PBEsol on HSE06 geometries run on α-GaN, boron-calcium pair (BGa–CaGa), charge 0, spin 1/2, about Cs symmetry, nucleus: Ga with 4 N at 1.92 to 2.02 Å, 5.25 Å from the atom with the most spin, mean of 2 alike (remark: the isotropic part lacks core polarization) finished: isotropic hyperfine parameter a(⁶⁹Ga) = -10.0 MHz, ⁶⁹Ga anisotropic hyperfine parameter b (A∥ = a + 2b) = 0.77 MHz